First-principles data

Sr$_{2}$ZnHfS$_{5}$ (strontium zinc hafnium sulfide) (Cmc2$_{1}$, orthorhombic), (130) face, S termination above S and S; r²SCAN; offset of occupied surface levels above the VB edge: 0.10 eV; directionally averaged tensile surface stress: -0.3 N/m
B$_{2}$MgO$_{5}$Sr (P2$_{1}$/c, monoclinic), (001) face, O termination above Sr; r²SCAN; offset of occupied surface levels above the VB edge: 0.54 eV; depth of empty surface states below the conduction band minimum: 0.42 eV; directionally averaged tensile surface stress: 1.4 N/m
Al$_{2}$BaN$_{4}$O$_{4}$Si$_{3}$ (Cmc2$_{1}$, orthorhombic), (130) face, AlON$_{2}$ termination above Si; r²SCAN; offset of occupied surface levels above the VB edge: 0.14 eV; depth of empty surface states below the conduction band minimum: 0.74 eV; directionally averaged tensile surface stress: 0.1 N/m
FeHfSbO6 (P42nm), (100) surface, ending in 3 O over FeHfSb; r2SCAN+U; offset of occupied surface levels above the VB edge: 0.37 eV; directionally averaged tensile surface stress: 0.9 N/m
Al$_{7}$FO$_{16}$Sr$_{6}$ (I$\bar{4}$2d, tetragonal), (110) face, O (out of AlO) termination above a half layer of Al$_{2}$O$_{4}$, Al, O, SrO$_{2}$, Al (out of AlO) and Sr; r²SCAN; offset of occupied surface levels above the VB edge: 1.12 eV; directionally averaged tensile surface stress: 1.4 N/m
Y3AlO6 (Cmc21), (010) surface, ending in 2 O over O; r²SCAN; offset of occupied surface levels above the VB edge: 0.72 eV; depth of empty surface states below the conduction band minimum: 1.21 eV; directionally averaged tensile surface stress: 0.9 N/m
SrTa$_{4}$O$_{11}$ (strontium tantalum oxide) (P6$_{3}$22, hexagonal), (10$\bar{1}$0) face, 2 O termination above 2 O and 2 Ta; r²SCAN; offset of occupied surface levels above the VB edge: 0.58 eV; directionally averaged tensile surface stress: 2.3 N/m
gamma-MnSe, (11$\bar{2}$0) face, MnSe termination above MnSe; r²SCAN; offset of occupied surface levels above the VB edge: 0.10 eV; directionally averaged tensile surface stress: 0.2 N/m
BaAl2Si2O8 (P-3), (10-10) surface, ending in half a plane of BaO2 over AlSiO; r²SCAN; offset of occupied surface levels above the VB edge: 1.79 eV; directionally averaged tensile surface stress: 1.4 N/m
Tm(OH)2Cl (P21/m), (10-1) surface, ending in Cl (out of OCl) over Tm, O (out of OCl) and H; r2SCAN+rVV10 (remark: 4f levels left out); offset of occupied surface levels above the VB edge: 0.44 eV; depth of empty surface states below the conduction band minimum: 0.10 eV; directionally averaged tensile surface stress: 0.8 N/m
LaV3O9 (P21/m), (111) surface, ending in half a plane of O over half a plane of O, half a plane of O and O; r²SCAN; offset of occupied surface levels above the VB edge: 0.37 eV; directionally averaged tensile surface stress: 1.3 N/m
YRhO$_{3}$ (yttrium rhodium oxide) (Pnma, orthorhombic), (010) face, a half layer of Rh termination above O; r²SCAN; offset of occupied surface levels above the VB edge: 0.13 eV; depth of empty surface states below the conduction band minimum: 0.32 eV; directionally averaged tensile surface stress: 0.4 N/m
Sr$_{2}$CaMoO$_{6}$ (strontium calcium molybdenum oxide) (Pmmn, orthorhombic), (001) face, a half layer of O termination above 2 Sr; r²SCAN; offset of occupied surface levels above the VB edge: 0.40 eV; directionally averaged tensile surface stress: 0.3 N/m
Ag$_{2}$S$_{3}$Te (Cmc2$_{1}$, orthorhombic), (010) face, Ag$_{2}$S$_{2}$ termination above S; r2SCAN+rVV10; offset of occupied surface levels above the VB edge: 0.47 eV; directionally averaged tensile surface stress: -0.6 N/m
As$_{2}$Mn$_{2}$O$_{7}$ (C2/m, monoclinic), (010) face, Mn termination above 2 O; r2SCAN+U; offset of occupied surface levels above the VB edge: 0.22 eV; directionally averaged tensile surface stress: 0.9 N/m
Mo$_{2}$Ni$_{3}$O$_{11}$Te (C2/m, monoclinic), (110) face, O termination above Ni, O (out of MoO$_{2}$), MoO (out of MoO$_{2}$), O and O; r2SCAN+U; offset of occupied surface levels above the VB edge: 0.12 eV; directionally averaged tensile surface stress: 0.8 N/m
G-La$_{2}$O$_{7}$Si$_{2}$, (001) face, 2 O termination above La and SiO; r²SCAN; offset of occupied surface levels above the VB edge: 0.65 eV; depth of empty surface states below the conduction band minimum: 0.76 eV; directionally averaged tensile surface stress: -0.2 N/m
BaSe2O5 (P21/c), (010) surface, ending in O over Ba; r²SCAN; offset of occupied surface levels above the VB edge: 0.19 eV; directionally averaged tensile surface stress: 0.1 N/m
HLiO$_{4}$S (P2$_{1}$/c, monoclinic), (011) face, HO termination above O; r2SCAN+rVV10; offset of occupied surface levels above the VB edge: 0.62 eV; directionally averaged tensile surface stress: 0.0 N/m
NaMnF4 (P21/c), (10-1) surface, ending in F over F and NaMn; r2SCAN+U; offset of occupied surface levels above the VB edge: 0.20 eV; depth of empty surface states below the conduction band minimum: 0.24 eV; directionally averaged tensile surface stress: 0.6 N/m
Ba$_{2}$NdRuO$_{6}$ (barium neodymium ruthenium oxide) (C2/m, monoclinic), (001) face, a half layer of Nd termination above O; r²SCAN (remark: 4f levels left out); offset of occupied surface levels above the VB edge: 0.25 eV; directionally averaged tensile surface stress: 1.1 N/m
Ca$_{4}$GeN$_{4}$ (P2$_{1}$/c, monoclinic), (10$\bar{1}$) face, Ge termination above N; r²SCAN; offset of occupied surface levels above the VB edge: 0.14 eV; depth of empty surface states below the conduction band minimum: 0.13 eV; directionally averaged tensile surface stress: -0.6 N/m
SrAlNbO5 (C2/c), (001) surface, ending in half a plane of SrAlO over O; r²SCAN; offset of occupied surface levels above the VB edge: 0.32 eV; directionally averaged tensile surface stress: 2.6 N/m
C$_{4}$H$_{6}$O$_{7}$Sr (P2$_{1}$, monoclinic), (100) face, O termination above a half layer of H and H; r2SCAN+rVV10; offset of occupied surface levels above the VB edge: 0.29 eV; directionally averaged tensile surface stress: 0.1 N/m